Calculated properties

orthorhombic Zn2Cd3SSe4 in Imm2, biaxially strained by -0.75% in the (001) plane | SCAN | calculated band gap 1.2 eV
Rb2K3NaF6 in C2 | PBEsol (remark: doubtful) | hole mass (harmonic mean over directions) 4.915 m_e
rhombohedral AuSbSe2 in R-3m | PBEsol | lowest optical phonon at the zone centre (negative if imaginary) 33.76 cm⁻¹
rhombohedral ordered Hg0.5Zn0.5S in R3m | MACE-MPA-0 (machine-learned potential) | formation energy -0.4 eV per atom
LiRuF6 in R-3 | PBEsol | lowest optical phonon at the zone centre (negative if imaginary) 67.18 cm⁻¹
monoclinic MgZnCd2Te4 in Cm, biaxially strained by +1.5% in the (010) plane | r²SCAN | lowest optical phonon at the zone centre (negative if imaginary) 32.83 cm⁻¹ | mean electronic relative permittivity 6.886 | long-wavelength refractive index (mean over directions) 2.624
cubic Sc4NiPt3Sb4 in P-43m | PBEsol | electron effective mass 0.89 electron masses
hcp Ca in P63/mmc | LDA (remark: without LO-TO splitting) | highest zone-center phonon 158 cm⁻¹
CaSn2Se3 in Immm | rMS-RPBEl | volume 28 Å³ per atom
cubic KRbNaBiF6 in F-43m, with the lattice vectors of KRbNaInF6 | r²SCAN | lowest optical phonon at the zone centre (negative if imaginary) -111.3 cm⁻¹
monoclinic ordered GaSb0.75As0.25 in Cm | r2SCAN+D3(BJ)-ATM | volume 27 Å³ per atom
tetragonal Sc3ZrAs2 in P-4m2 | PBEsol | formation energy -1.0 eV per atom
Fe2P-type Pd2Ge | r²SCAN | volume 15 Å³ per atom
triclinic ordered BaAs1.25P1.75 in P1 | PBEsol | electron effective mass 0.59 electron masses
Ni3Sn-type LaAl3 in P63/mmc | optB88-vdW | volume 22 Å³ per atom
monoclinic Mn6Se4TeS in Cm | r²SCAN | mean distance from the Mn site to its 4 nearest neighbours 2.579 Å
Y2InAlS6 in R3 | DD-r2SCANH | calculated smallest direct gap 3.262 eV
cubic NbRhGe in F-43m | MS0 | formation energy -0.7 eV per atom
orthorhombic Au5Ag in Cmmm, under uniaxial strain of +0.5% in the [010] direction | PET-OMAD-S (machine-learned potential) | volume 17 Å³ per atom
AlB4N3P2 in Cm | PBEsol | volume 9 Å³ per atom
rhombohedral CaZnSbH in R-3m | r²SCAN | calculated band gap 0.8 eV
KRb2Sc3Te6 in Cm | PET-OMat-S (machine-learned potential) | formation energy -1.2 eV per atom
trigonal LiTlZrF6 in P312, biaxially strained by +3% in the (0001) plane | BEEF-vdW | volume 19 Å³ per atom
monoclinic Rb2YBiTe4 in P2/m | PBEsol | lowest optical phonon at the zone centre (negative if imaginary) 34.02 cm⁻¹ | mean electronic relative permittivity 8.519 | long-wavelength refractive index (mean over directions) 2.919